Simulation summary

optB88-vdW//r2SCAN+rVV10 gives the reaction PH3 → PH2* + H* (opening one of the surface's Si-Si bonds) on Si(100)-(2×1), with one H on each dimer atom (1.18 nm² cell) (remark: r2SCAN+rVV10 missed its lab check on barriers) an activation barrier (from the adsorbed state) of 1.47 eV and a transition-state energy (relative to the separated reactants) of 1.21 eV.
HSE06-D3(BJ)//r2SCAN+rVV10 gives the reaction O-H* + Ru(C6H6)(chd) → O-Ru(C6H6)(chd·H)* (Ru(C6H6)(chd) = (benzene)(1,3-cyclohexadiene)ruthenium) on amorphous HfO<sub>2</sub> film surface with an areal OH density of 6.7/nm² (1.19 nm² cell) (remark: r2SCAN+rVV10 missed its lab check on barriers; a lower path may exist; one patch of a glass that a learned potential made) an activation barrier (from the adsorbed state) of 1.40 eV and a transition-state energy (relative to the separated reactants) of -0.12 eV.